Simulation summary

1. thermal ALD of CuAl on Al/Cu-terminated η2-CuAl(001) (axes b < c < a) from [Cu(iPr-amd)]2, then Al(CH3CH(CH2)CH3)3, doses: 10 Pa for 2 s then 100 Pa for 10 s, with 5 s purges, iPr-amd: N,N'-diisopropylacetamidinate: a mean-field microkinetic model on RPBE//rev-vdW-DF2 (worse than guessing on published processes) (remark: this model missed its lab check; growth from the precursor alone may be false; the precursor already loosens a ligand as it lands; the model has no sink for the precursor's carbon, so any that stays limits growth; no growth of CuAl, with solid C favoured; that may be false, as this functional puts deposition too far uphill; not yet steady) net growth per cycle of aluminum at a deposition temperature of 400 °C 0.0056 atoms/nm², net growth per cycle of copper at a deposition temperature of 400 °C 0.026 atoms/nm²
2. thermal ALD of RhAl on Al/Rh-terminated RhAl(110) from [RhCl(PF3)2]2, then AlH3(N(CH3)3), doses: 10 Pa for 2 s then 100 Pa for 10 s, with 5 s purges: a mean-field microkinetic model on RPBE//rev-vdW-DF2 (worse than guessing on published processes) (remark: this model missed its lab check; growth from the precursor alone may be false; unlimited, CVD-like growth from an endless supply of gas, off the film's composition, with solid C favoured; the amount may depend on the film's assumed reach; the co-reactant alone keeps depositing its own metal) net growth per cycle of aluminum at a deposition temperature of 300 °C 1.4e+06 atoms/nm², net growth per cycle of rhodium at a deposition temperature of 300 °C 37 atoms/nm²
3. thermal ALD cycle NiCl2 → purge → AlH(CH3)2 → purge for Ni2Al3 on the Al-terminated (10-11) surface of Ni2Al3, doses: 10 Pa for 2 s then 100 Pa for 10 s, with 5 s purges: a mean-field microkinetic model on RPBE//rev-vdW-DF2 (worse than guessing on published processes) (remark: this model missed its lab check; growth may be false or begin too cold, as the functionals may put it too far downhill; growth from the precursor alone may be false; the cycles deposit an excess of the co-reactant's metal, off the film's composition, with solid Al4C3 favoured; the amount may depend on the film's assumed reach; the co-reactant alone keeps depositing its own metal; not yet steady) net growth per cycle of aluminum at a deposition temperature of 200 °C 27000 atoms/nm², net growth per cycle of nickel at a deposition temperature of 200 °C 20 atoms/nm²
4. thermal ALD of CuAl2 on Al/Cu-terminated θ-CuAl2(101) from Cu(P(CH3)3)Cp, then Al(CH3CH(CH2)CH3)3, doses: 10 Pa for 2 s then 100 Pa for 10 s, with 5 s purges: a mean-field microkinetic model on r²SCAN+rVV10//rev-vdW-DF2 (worse than guessing on published processes) (remark: this model missed its lab check; the precursor already loosens a ligand as it lands; the model has no sink for the precursor's carbon, so any that stays limits growth; saturation is unsure, as dense layers rebuild the surface; unlimited, CVD-like growth from an endless supply of gas, off the film's composition, with solid C favoured; the amount may depend on the film's assumed reach; the co-reactant alone keeps depositing its own metal) net growth per cycle of aluminum at a deposition temperature of 300 °C 63000 atoms/nm², net growth per cycle of copper at a deposition temperature of 300 °C 40 atoms/nm², net growth per cycle of aluminum at a deposition temperature of 400 °C 1.4e+06 atoms/nm², net growth per cycle of copper at a deposition temperature of 400 °C 37 atoms/nm²
5. thermal ALD of ZrAl3 on Al-terminated D023-ZrAl3(110) from Zr(N(CH3)2)4, then AlH3(N(CH3)3), doses: 10 Pa for 2 s then 100 Pa for 10 s, with 5 s purges: a mean-field microkinetic model on r²SCAN+rVV10//rev-vdW-DF2 (worse than guessing on published processes) (remark: this model missed its lab check; growth from the precursor alone may be false; the model has no sink for the precursor's carbon, so any that stays limits growth; some by-products' volatility is assumed; saturation is unsure, as dense layers rebuild the surface; unlimited, CVD-like growth from an endless supply of gas, off the film's composition, with solid ZrN favoured; the amount may depend on the film's assumed reach; the co-reactant alone keeps depositing its own metal; the precursor alone deposits more if its residues can form a compound) net growth per cycle of aluminum at a deposition temperature of 400 °C 1.1e+06 atoms/nm², net growth per cycle of zirconium at a deposition temperature of 400 °C 130 atoms/nm²